{"compound": "HfMgN₂", "space_group": "#122", "system": "(110) face, 6.9 Å film", "method": "HSE06@PBE", "electron affinity [eV]": 2.37}
{"compound": "Cr₃InO₄Cl₄", "system": "atomically thin sheet", "method": "LDA", "remark": "doubtful", "electron affinity [eV]": 5.19}